Task: estimate the MACE-MPA-0 (machine-learned potential) result for V_K[0] (site 1 of 2) in potassium titanium niobium oxide (K₃TiNb₂O₉) (P3̄m1) (30-atom supercell, referenced to the pure elements).
Answer: defect formation energy 4.46 eV

Task: estimate the HISS result for V_Sr[0] in strontium palladium indium silicide (SrPd₂InSi) (P4/nmm) (30 atoms/cell).
Answer: density of states N(E) averaged over approximately EF ± 0.4 eV 0.401 states/eV per atom

Q: What does HSE give for a (001)-oriented intermetallic Ru₅AuGa₆ surface (Immm) (6.4 Å slab)?
A: The calculated band gap is 0.00 eV.

Task: estimate the N12 result for a (112̄0)-oriented intermetallic TiNbNi₂Zn₂ surface (P3̄m1) (8.5 Å slab).
Answer: vacuum work function 4.32 eV

Q: What does HSE give for Ga_Zn[0] (8-fold site) in intermetallic Ca₂Zn₃InGa₄ (P4̄m2) (30 atoms/cell)?
A: The density of states N(E) averaged over approximately EF ± 0.4 eV is 0.247 states/eV per atom.

Task: estimate the N12 result for Cr_In (6-fold site) in indium sulfide (In₃S₄) (I4₁/amd) (on 1 of 12 sublattice sites).
Answer: density of states N(E) averaged over approximately EF ± 0.4 eV 0.248 states/eV per atom, DOS spin polarization near EF -25.42 %, total magnetization of the cell 2.335 μ_B and maximum spin magnetic moment on a single atom 2.316 μ_B

Q: What does GGA-PBEsol give for intermetallic WPd₁₂Sn₃ (P4/mmm)?
A: The density of states N(E) averaged over approximately EF ± 0.4 eV is 0.504 states/eV per atom.

Task: estimate the r²SCAN result for VTaAg₄P₂O₁₂ (Cm) (remark: doubtful: it includes the strain energy of another functional's geometry).
Answer: formation energy from the elements -1.93 eV atom⁻¹